{"compound": "Ca3Pt2Ge3", "space_group": "P21/m", "system": "neutral C_i center, 32-site supercell", "method": "r2SCAN", "D(E) averaged from about 0.4 eV below to about 0.4 eV above EF [states/eV per atom]": 0.442}
{"compound": "La2Sc2Bi2P", "space_group": "I4/mmm", "method": "PET-MAD-S 1.6 (machine-learned potential)", "remark": "without LO-TO splitting", "highest phonon wavenumber at q = 0 (without LO–TO splitting) [cm⁻¹]": 471}
{"compound": "HfAu4", "space_group": "Fmmm", "method": "r2SCAN", "cell length a [Å]": 5.026, "b lattice parameter [Å]": 5.028, "cell length c [Å]": 14.38, "calculated density [g cm⁻³]": 17.67, "mean nearest-neighbour distance [Å]": 2.856, "avg. distance from Au to its 10 NNs [Å]": 2.893}
{"compound": "Tl2HgSiTe4", "space_group": "I-42m", "system": "(0 0 1) face, 14.0 Å slab", "method": "HISS", "calculated band gap Eg [eV]": 0.00}
{"compound": "SrZnB2O5", "space_group": "C2", "system": "neutral B interstitial, 27-atom cell, from the pure elements", "method": "PET-OMat-S (machine-learned potential)", "formation energy [eV]": 2.55}
{"compound": "Mg3Cd2Zn3Se8", "space_group": "Pm", "system": "Cl_Se center (site 7 of 8), 1 out of 16", "method": "r2SCAN", "cell length a [Å]": 7.252, "b lattice parameter [Å]": 4.168, "cell length c [Å]": 13.87, "average distance from the impurity site to the 4 nearest atoms [Å]": 2.684, "relative variation of the volume per atom [%]": 1.074}
{"compound": "Mg8LaZn4", "space_group": "I4/mmm", "system": "neutral H_i center, vs. pure elements, 52 atoms/cell", "method": "r2SCAN+SOC", "remark": "doubtful: it includes the strain energy of another functional's geometry", "formation energy [eV]": -0.30}
{"compound": "Hf3S3Se2Te", "space_group": "P3m1", "system": "neutral S_Te center, vs. pure elements, 36 atoms/cell", "method": "SevenNet-0 (machine-learned potential)", "remark": "doubtful: it includes the strain energy of another functional's geometry", "formation energy [eV]": -1.20}
{"compound": "Mo4AlS8", "space_group": "I-4m2", "system": "(0 0 1) face, 4.8 Å slab", "method": "HISS", "net magnetization [Bohr magnetons per atom]": 0.08}
{"compound": "ilmenite-type CuVO3", "space_group": "R-3", "system": "Ta_Cu center, 1 out of 8", "method": "r2SCAN+D3(BJ)-ATM", "calculated HOMO-LUMO gap [eV]": 0.033}
{"compound": "RbNaPb2SbAs", "space_group": "Cm", "method": "HSE06", "calculated band gap Eg [eV]": 0.53}
{"compound": "TiBi2", "space_group": "Fddd", "system": "(1 0 0) face, 8.6 Å slab", "method": "r2SCAN+SOC", "D(E) averaged from about 0.2 eV below to about 0.2 eV above EF [states/eV per atom]": 0.755}
{"compound": "La2ZnGa2", "space_group": "C2/m", "method": "PBEsol", "atomic volume [Å³/atom]": 23.5}
{"compound": "LuAP (LuAlO3)", "space_group": "Imma", "method": "r2SCAN", "cell length a [Å]": 5.167, "b lattice parameter [Å]": 7.413, "cell length c [Å]": 5.179}
{"compound": "Ga4AlAsSb4", "space_group": "Cm", "system": "(0 1 0) face, 4.3 Å slab", "method": "HISS", "calculated band gap Eg [eV]": 1.93}
{"compound": "YAsO", "space_group": "Imm2", "system": "(1 0 0) face, 3.9 Å slab", "method": "r2SCAN", "E_vac − E_CBM [eV]": 3.53}
{"compound": "AgCu3Al3", "space_group": "R3m", "system": "(11-20) face, 5.5 Å slab", "method": "PBEsol", "remark": "doubtful: the cells may differ in a second way, such as a distortion that only some of them made, so their differences needn't come from the stated change", "D(E) averaged from about 0.2 eV below to about 0.2 eV above EF [states/eV per atom]": 0.377}
{"compound": "RbPt2Se3", "space_group": "R-3m", "system": "S_Se center, 1 out of 12", "method": "DSH", "calculated width of the largest electronic gap close to EF [eV]": 1.982, "calculated HOMO-LUMO gap [eV]": 1.982}
{"compound": "La2Rh4GaSn3", "space_group": "P-4m2", "system": "neutral Ga-on-La antisite, 30-atom cell, from the pure elements", "method": "optB88-vdW", "remark": "doubtful: it includes the strain energy of another functional's geometry", "formation energy [eV]": 2.08}
{"compound": "Pb2RuBiO6", "space_group": "P21/c", "system": "(001) surface, 8.3 Å film", "method": "HSE06", "remark": "not the ground state", "net magnetization [Bohr magnetons per atom]": 0.30}
{"compound": "LaRu2Sb2", "system": "(101)-oriented film, thickness t ≈ 8 Å (ordered-cell indices), Bi substitution at the outermost Sb sites", "method": "HSE06", "D(E) averaged from about 0.2 eV below to about 0.2 eV above EF [states/eV per atom]": 0.460}
{"compound": "Hf2ZrIrAu2Al3", "space_group": "Amm2", "system": "neutral V_Au center, 36-site supercell", "method": "HSE06", "D(E) averaged from about 0.4 eV below to about 0.4 eV above EF [states/eV per atom]": 0.405}
{"compound": "Ba5Sr4", "space_group": "I4/mmm", "system": "neutral H_i center, 27-site supercell", "method": "HSE06", "D(E) averaged from about 0.4 eV below to about 0.4 eV above EF [states/eV per atom]": 1.182}
{"compound": "stannite-type CZTSe", "system": "Ir_Sn center, 1 out of 4", "method": "SCAN+rVV10", "remark": "doubtful: it includes the strain energy of another functional's geometry", "substitutional energy [eV]": 2.12}